Computed values

Formula; System; Method; Remark; XPS chemical shift of Hf 4f7/2 from the substrate component [eV]
amorphous HfO2 surface with OH at an areal density of 6.7 nm⁻²; "surface Hf atom (bonded to 6 O, and to N of the adsorbate; 3.1 Å below the adsorbate-free surface's top heavy atom) beside intact adsorbed benzotriazole, coverage 0.84 per nm²"; PBEsol ΔSCF on r2SCAN+rVV10 geometries; "its lab check passed, but had no case like this; one small patch, and a learned potential made the glass; less sure for a transition metal in a compound"; 0.28